NMe3 adsorbed on amorphous SiO2 with 2.1 OSiMe3 and 2.1 OH per nm², associative (non-dissociative) adsorption at 0.69 nm⁻² | r²SCAN+rVV10 (remark: one small patch, and a learned potential made the glass; the surface is metastable, as it has a lower form) | net charge of the adsorbed species by Bader partitioning: 0.01 e | vacuum-level change caused by the adsorbate: 0.08 eV
MoCl5 adsorbed on hydroxylated monoclinic HfO2(-111), with 2.3 terminal OH and 2.3 bridging OH per nm², coverage 0.76 per nm², intact | r²SCAN+rVV10 (remark: partly dissociated, with a bond stretched by over 18%; a bond of the surface opens) | net charge of the adsorbed species by Bader partitioning: -0.56 e | vacuum-level change caused by the adsorbate: 0.92 eV | absolute net spin population of the adsorbate from Hirshfeld analysis: 1.04 Bohr magnetons
Ti(CH3)I3 adsorbed on the Al-terminated (110) surface of γ-TiAl | rev-vdW-DF2 | net charge of the adsorbed species by Bader analysis: -1.48 e | ΔΦ (after minus before adsorption) at one adsorbate per 1.37 nm²: 0.21 eV | highest harmonic vibrational frequency of the adsorbate: 3004 cm⁻¹
CHNCHO(ads) on Cu(111) | rev-vdW-DF2 | net charge of the adsorbed species by Bader analysis: -0.69 e | ΔΦ (after minus before adsorption) at one adsorbate per 0.9 nm²: -0.61 eV | highest harmonic vibrational frequency of the adsorbate: 2919 cm⁻¹